DFT results

crystal  space group  case  theory  remark  work function [eV]
AlCuGe  F-43m, no. 216  (110) facet, 10.1 Å thick film  LDA  -  4.8
Ga2Mo2Ti  P4/mbm, no. 127  (100) facet, 10.0 Å thick film  PBEsol  -  4.4
PdNbSi  P-62m, no. 189  (10-10) facet, 3.7 Å thick film  r2SCAN  -  4.6
AgNiPt4  P4/mmm, no. 123  (110) facet, 7.8 Å thick film  PBEsol  -  5.4
AlTaZrC  P6_3mc, no. 186  (10-10) facet, 13.7 Å thick film  r2SCAN+SOC  -  3.9
SnFeRuZr  F-43m, no. 216  (110) facet, 11.1 Å thick film  vdW-DF-cx  -  4.3
MgScRhPd  F-43m  (110) surface, 6.7 Å film  optB86b-vdW  -  4.2
Au2SbF8  C2/m, no. 12  two-dimensional (2D) nanosheet, 2L  r2SCAN+D3(BJ)  -  8.1
Sr2PtZn  P21/m  (010) surface, 8.8 Å film  r2SCAN+SOC  -  2.7
Pt8Fe2Mn  C2/m, no. 12  (001) facet, 11.8 Å thick film  vdW-DF2  -  5.3
Sc2SiTe  R-3m  (10-10) surface, 3.4 Å film  r2SCAN  -  4.2
GaAu2LaSi  P4/nmm, no. 129  (100) facet, 6.5 Å thick film  r2SCAN  -  3.9
AlMn  I4_1/amd, no. 141  (101) facet, 13.2 Å thick film  PBEsol  -  4.0
Co2TiSc  Fm-3m, no. 225  (110) facet, 8.5 Å thick film  PBEsol  -  4.0
NiSrGe2  R-3m, no. 166  (11-20) facet, 4.0 Å thick film  LDA  -  3.3
NbV5  P-3m1  (10-10) surface, 3.7 Å film  SOGGA  -  4.2
PtCo4Fe  P6/mmm, no. 191  (10-10) facet, 3.5 Å thick film  HSE06  doubtful: the cells may be in different spin or electronic states, so their differences needn't come from the stated change  3.8
Nb3Se2  I4/mmm, no. 139  two-dimensional (2D) nanosheet, 3L  LDA  -  4.2
InCuPt2  I4/mmm, no. 139  (100) facet, 4.0 Å thick film  r2SCAN+SOC  -  4.8
ZrHf2Mg  P4mm, no. 99  (110) facet, 6.6 Å thick film  r2SCAN  -  3.7
Ni3IrB2  C2/m, no. 12  (110) facet, 10.1 Å thick film  HLE17  -  5.7
MoRuNi  -  (010) film, about 8 Å thick (on the ordered crystal's own axes), with Ir for the outermost Ni  HSE06  -  5.2
Pd6Ag5Bi  Cmmm  (010) surface, 12.5 Å film  HSE06  -  4.5
In2Nb5  C2/m, no. 12  (001) facet, 14.7 Å thick film  r2SCAN  -  3.8